First-principles data

We ran r2SCAN meta-GGA on a single Cl-for-O substitution in an amorphous oxide with cation composition In:Ga:Zn = 2:1:2 (where the removed O had bonds to Ga (1.94 Å), Zn (1.98 and 1.99 Å) and In (2.22 Å)) (remark: a learned potential made the glass; not checked against measurements; one site in one model; in a larger cell the conduction band may take its electrons; includes a lasting rearrangement of the glass) and found that its transition level ε(+/−) measured down from the CBM is -1.00 eV.